an isolated pair of neutral Cl and Zn atoms, lowest electronic state found, positive if the Zn end is positive | scalar-relativistic r2SCAN | dipole moment at a separation of 0.2 Å: 0.43 D | dipole moment at a separation of 0.25 Å: 0.39 D | dipole moment at a separation of 0.3 Å: -4.78 D | dipole moment at a separation of 0.35 Å: -4.91 D | dipole moment at a separation of 0.4 Å: -2.21 D | dipole moment at a separation of 0.45 Å: -3.58 D